First-principles data

We ran r²SCAN on SrLu3AlSiO9 (P21/c) and found that its E_form is -3.54 eV per atom.

We ran r2SCAN+rVV10 on ordered In₀.₅Ga₀.₅S (Pmn2₁, orthorhombic) and found that its E_form is -0.69 eV per atom.

We ran r²SCAN on the Ca₄GaSe₃ (010) surface (Cmcm, orthorhombic) and found that its surface energy γ is 0.43 J/m².

We ran r2SCANh on MgGa(CN2)2(OH) (Cc) and found that its static dielectric constant κ is 10.4.

When Sn₃W₂O₉ (C2, monoclinic) is calculated with r2SCANh, the E_form is -1.80 eV per atom.

We ran r2SCAN+rVV10 on Y₅SnS₄ (I4/m, tetragonal) and found that its hyperbolic bandwidth is 0.00 eV, its CIELAB chroma is 4, its L* colour parameter is 60, its color coordinate a* is -1, its b* value is -4 and its smallest principal plasma frequency ħω_p is 4.25 eV.

When PtS₂ (R-3m, rhombohedral) (start: r²SCAN) is calculated with G0W0 from r2SCAN, the lowest direct QP gap from one-shot GW starting from r2SCAN is 1.85 eV and the lowest direct bandgap relative to the fundamental bandgap (one-shot GW from r2SCAN) is 0.36 eV.

When layered α-LiAlO₂ is calculated with r²SCAN, the volumetric mass density is 3.43 g/cm³, the ΔE vs. competing phases is -86 meV atom⁻¹ and the cohesive energy of the solid is 5.68 eV per atom. When it is measured, the density is 3.401 g/cm³ (α).